First-principles data

compound  symmetry  system  functional  remark  trace of the relaxation volume tensor for q = +3, E<sub>F</sub> at the VBM [Å3]  relaxation volume in charge state +3 with the Fermi level at the conduction band minimum [Å3]
cubic BN  F-43m, no. 216  Al<sub>i</sub> defect, at the energy minimum of the migration path  r2SCAN meta-GGA  not checked against measurements  16.4  18.0